{"formula": "Ir(EtCp)(chd) adsorbed on Ir(111) precovered with 3.7 NH per nm²", "case": "1.61 nm² cell, chd: 1,3-cyclohexadiene", "xc": "rev-vdW-DF2", "remark": "the layer has a lower arrangement that the search missed; the search may have missed a lower arrangement of the layer", "d_max(C-C) within the adsorbate [angstrom]": 1.54, "r_max(Ir–C), adsorbate-internal bonds [angstrom]": 2.30}